Calculated properties

formula & symmetry & method & result \\
\hline
Sc3CoCu & Fmmm & r²SCAN & resistivity times mean free path along worst axis 28.5 ×10⁻¹⁶ Ω m² \\
ordered TaTe$_{0.5}$S$_{1.5}$ & #44 & r2SCAN+rVV10 & resistivity times mean free path along worst axis 353 ×10⁻¹⁶ Ω m² \\
La$_3$Sc$_2$S$_7$ & #8 & r²SCAN & resistivity times mean free path along worst axis 468 ×10⁻¹⁶ Ω m² \\
Ca2Ni4SnGe3 & P-4m2 & r²SCAN & resistivity times mean free path along worst axis 29.3 ×10⁻¹⁶ Ω m² \\
Sr$_2$Pd$_4$AlGe$_3$ & #115 & r²SCAN & resistivity times mean free path along worst axis 26.5 ×10⁻¹⁶ Ω m² \\
CaNiTi(PO4)3 & R3c & r2SCAN+U & resistivity times mean free path along worst axis 160 ×10⁻¹⁶ Ω m²; spin polarisation of current 100 % \\
MgAu$_8$Al$_2$ & #2 & r²SCAN & resistivity times mean free path along worst axis 19.3 ×10⁻¹⁶ Ω m² \\
Ag$_7$Au$_3$Al & #156 & r²SCAN & resistivity times mean free path along worst axis 15.0 ×10⁻¹⁶ Ω m² \\
BaPdPt$_2$Si$_2$ & #164 & r²SCAN & resistivity times mean free path along worst axis 73.9 ×10⁻¹⁶ Ω m² \\
Pt$_2$GeBi$_3$ & #6 & r2SCAN+rVV10 & resistivity times mean free path along worst axis 32.5 ×10⁻¹⁶ Ω m² \\
SrPd$_3$Ga$_4$ & #123 & r²SCAN & resistivity times mean free path along worst axis 25.6 ×10⁻¹⁶ Ω m² \\
CaP$_{15}$ & #2 & r2SCAN+rVV10 & resistivity times mean free path along worst axis 114 ×10⁻¹⁶ Ω m² \\
MgIr$_4$Si$_6$ & #121 & r²SCAN & resistivity times mean free path along worst axis 138 ×10⁻¹⁶ Ω m² \\
Sc$_6$Co$_2$Si & #71 & r²SCAN & resistivity times mean free path along worst axis 83.0 ×10⁻¹⁶ Ω m² \\
ZrTi3As4 & P3m1 & r²SCAN & resistivity times mean free path along worst axis 37.9 ×10⁻¹⁶ Ω m² \\
Y$_2$AsSe & #123 & r²SCAN & resistivity times mean free path along worst axis 18.2 ×10⁻¹⁶ Ω m² \\